| compound | space group | functional | density of states within about 0.2 eV of the Fermi level [states/eV per atom] |
|---|---|---|---|
| orthorhombic Sn₂Au₅Pd | #25 | RPBE | 0.292 |